DFT results

MgHgSi2As4 (I-4, tetragonal), Te replacing As (Te_As), 1 out of 20; r2SCAN; length of lattice vector a 5.947 Å; unit cell dimension c 10.92 Å; mean dopant–neighbour distance over the 4 closest atoms 2.774 Å; relative change in volume per atom 1.930 %
Sc6PtSn2 (P31m, trigonal); PBEsol; electronic density of states near the Fermi level (within about 0.4 eV) 1.234 states/eV per atom
NiBiO4 (I41md, tetragonal); PBEsol; magnetic moment 0.1 Bohr magnetons per atom
HfTe5 (Cmcm), Ta substituting for Hf, 1 in 6; r2SCAN+rVV10; length of lattice vector a 3.951 Å; cell length b 14.65 Å; unit cell dimension c 13.76 Å; mean dopant–neighbour distance over the 8 closest atoms 2.883 Å; relative change in volume per atom -1.087 %